rigid-ion Morse (force field) gives BaCaTi2O6 (space group P4/mmm) (+1.5% biaxial strain in the (001) plane, other dimensions held) a strain energy of 6.203 meV atom⁻¹ and a mean in-plane stress σ$_∥$ (positive = tensile) of 5.249 GPa.
GGA-PBE gives the magnesium cadmium tin sulfide MgCdSn$_2$S$_4$ (space group Amm2) a volumetric mass density of 3.561 g/cm^3, a mean NN distance of 2.553 Å, an a of 3.770 Å, a b-axis lattice constant of 10.98 Å, a length of lattice vector c of 11.32 Å and an average distance from the S site to its first coordination shell of 2.941 Å.
GGA-PBEsol gives an ultrathin sheet of PtMoSe$_2$Te$_2$ (on the lattice of ZrPtSe2Te2) a magnetic moment of 0.08 Bohr magnetons per atom.
MACE-MPA-0 (machine-learned potential) gives ordered Mg$_{0.2}$Zn$_{0.8}$O (space group I$\bar{4}$m2) a cell volume per atom of 12.4 Å³/atom.
PBE+D3(BJ) predicts that GaIn$_3$Te$_2$Se$_2$ (space group P3m1) (+0.5% biaxial strain in the (0001) plane) has a strain energy of 0.300 meV atom⁻¹ and a mean in-plane stress σ$_∥$ (positive = tensile) of 0.339 GPa.
r²SCAN predicts that HfZrS4 (space group Pmmn) has a formation energy of -1.56 eV/atom.
LDA gives CuPt-ordered In$_{0.5}$Ga$_{0.5}$Sb (space group R3m) an a of 4.426 Å, a length of lattice vector c of 21.75 Å, a volumetric mass density of 5.780 g/cm^3 and a mean NN distance of 2.670 Å.
LAK predicts that the hafnium titanium ruthenium oxide HfTiRu$_2$O$_8$ (space group P2/m) (remark: doubtful: the average over energy may be far from the value at the Fermi level itself, and can even change the other way) has a DOS within ~0.4 eV of E$_F$ of 0.612 states/eV per atom.
GGA-PBE gives CaMgCo$_2$Al$_8$ intermetallic (space group Cmmm) a first-shell Co bond distance (max.) of 2.541 Å.
optB88-vdW predicts that ordered MoS$_{0.75}$Te$_{1.25}$ (space group Cm) (-3.6% uniaxial strain along [010], other dimensions held) has a hole effective mass (harmonic mean over directions) of 1.287 m_0.
GGA-PBEsol predicts that niobium oxide arsenate (NbAsO$_5$) (space group P4/nmm) (on the lattice of NbPO5) (remark: doubtful) has an electron band mass of 0.97 m_0.
LDA predicts that Zr$_2$AgIn intermetallic (space group P4mm) has a formation energy of -0.12 eV/atom.